Simulation summary

Crystal & System & Functional & Remark & Result \\
\hline
substitutional Bi on the W site in amorphous W2N & mean over sites & RPBE on r2SCAN geometries & not checked against measurements; a learned potential made the glass; sites were chosen for an easy hop of the host's atom & solute–vacancy binding energy for an adjacent W vacancy (positive = attraction) 1.11 eV \\
OH-terminated α-cristobalite SiO2(101), 4.9 single SiOH/nm² & reaction O-Si(nPr)(OMe)2* + H → O-Si(OMe)2* + C3H8 (ligand's removal by a hydrogen atom; following O-H* + Si(nPr)(OMe)3 → O-Si(nPr)(OMe)2* + MeOH; the grafted Si is bonded to one O of the surface), 1.63 nm² cell & ωB97M-V//r2SCAN+rVV10 with a CCSD(T) cluster correction & not checked against measurements & barrier height referenced to the adsorbed state 1.51 eV; energy of the transition state above the separated reactants 1.50 eV; reverse reaction barrier relative to the adsorbed product state 2.06 eV; ΔE‡_overall, largest rise from any state to a subsequent one, desorption step included 1.51 eV \\
amorphous InGaZnO4 cooled from the melt at 3 K/ps & In atom (bonded to 6 O at 2.11 to 2.30 Å), defect-free, quenched sample 7 & LAK on r2SCAN geometries & such values missed their lab check, which had only other elements; a learned potential made the glass; the sign means little, as η is near 1 & C_Q (e²qQ/h) of ¹¹⁵In -191 MHz \\
bare Si(100) in the p(2×2) buckled-dimer reconstruction & F atom (bonded to C; one of 6 alike) of intact adsorbed hexafluoroacetylacetone (enol), coverage 0.85 per nm² & r2SCAN ΔSCF on r2SCAN+rVV10 geometries & its lab check passed, but had no case like this & F 1s core-level binding energy (CLBE, from the surface's pre-adsorption vacuum level, aligned to one measured peak) 693.07 eV \\
Mo (110), bare & reaction [C2H5O]* + Mo(CO)6 → [C2H5O]Mo(CO)5* + CO at a full inhibitor layer of ethanol (bound by EtOH → C2H5O* + ½ H2; 5.9 per nm²), less one molecule per cell,, 1.54 nm² cell & optB88-vdW//r2SCAN+rVV10 & not checked against measurements; a structure isn't fully relaxed; from a constrained structure, not a true saddle; other bonds change too; the reference layer relaxed to a lower form; the true top may be higher & saddle-point energy relative to the isolated reactants 1.03 eV; surface reaction barrier starting from the adsorbed state 3.80 eV \\
F on O's site in amorphous In-Ga-Zn oxide (In:Ga:Zn = 1:3:2) & at an O site originally bonded to Ga at 1.87 Å, In at 2.07 Å, In at 2.07 Å, Fermi level at the conduction band minimum, against ½F2 and ½O2 & HISS & a learned potential made the glass; not checked against measurements; one site in one model & formation energy in charge state +1 -0.14 eV \\
regular Al-O bond near the a-Al2O3/a-In3GaZn2O8 interface & 2.8 Å into the amorphous Al2O3 from interface 2, total charge 0, reaction: Al-O + H2O → Al-OH + H-O & r2SCAN+rVV10 & one path at one site in one model; the bonds that change differ from those named; may include a change elsewhere in the stack; not checked against measurements & formation energy of the initial state from the neutral site and gas-phase H2O -0.40 eV; ΔETS vs. neutral site + H2O(g) 0.12 eV; final-state energy relative to the isolated neutral site and gas-phase H2O -0.06 eV \\
Ti at the symmetric [1-210] tilt grain boundary with (10-11) boundary plane in hcp Ru & one solute atom per 0.66 nm² & r2SCAN & only its sign was checked against measurements & Rice-Wang embrittlement energy per solute atom, signed negative for embrittlers and positive for cohesion enhancers, solute at its lowest-energy site on either fracture surface -0.17 eV; change in ideal work of separation per area, solute in its most stable free-surface site on either side -0.04 J m⁻² \\
amorphous HfO2 with 6.7 OH/nm² & reaction O-H* + Hf(NMe2)4 → O-Hf(NMe2)3* + HNMe2 (Hf(NMe2)4 = tetrakis(dimethylamido)hafnium) at a full inhibitor layer of CF3COOH (bound by CF3COOH + OH* → C2O2F3* + H2O; 4.2 per nm²), less one molecule per cell,, 1.19 nm² cell & ωB97M-V//r2SCAN+rVV10 & not checked against measurements; one patch of a glass that a learned potential made & reaction energy with the products still adsorbed, referenced to the separated reactants -1.30 eV; reaction energy from the separated reactants to the separated products -0.98 eV \\
bare (111)-oriented copper surface & surface Cu atom (bonded to 9 Cu, and to Ge of the adsorbate; level with the adsorbate-free surface's top heavy atom; one of 3 alike) beside reacted GeCl2 (split into Ge (on Cu) and 2 × Cl (on Cu)), coverage 1.14 per nm² & r2SCAN on r2SCAN+rVV10 geometries & other products may be lower & ground-state partial charge on Cu from Bader analysis -0.10 e; QTAIM charge of Cu in the presence of the core hole, including the hole's charge 0.39 e \\
dissociation of adsorbed P2 to 2 adsorbed P atoms on the Si termination of tetragonal MoSi2(112) & - & harmonic transition-state theory on rev-vdW-DF2 & this method missed its lab check on barriers; the surface itself rearranges & log10(kf/s⁻¹) at 200 °C 9.0; log10(kf/s⁻¹) at 300 °C 9.7; log10(kf/s⁻¹) at 400 °C 10.1; 300 °C reverse rate constant per site at unit coverages, log10(k/s⁻¹) 7.8 \\
reaction Ni(tmeda)Cl2* + H* → Ni(tmeda)Cl* + HCl* on Si-terminated NiSi2(111) & tmeda: tetramethylethylenediamine & harmonic transition-state theory on rev-vdW-DF2 & this method missed its lab check on barriers; a lower path, on which other bonds change too, may exist; only an estimate, as no saddle converged; further bonds break past the saddle & lg(kf/s⁻¹) at 200 °C, site-normalised, unit coverages 7.0; lg(kf/s⁻¹) at 300 °C, site-normalised, unit coverages 8.2; lg(kf/s⁻¹) at 400 °C, site-normalised, unit coverages 9.0; 300 °C reverse rate constant per site at unit coverages, log10(k/s⁻¹) 3.5 \\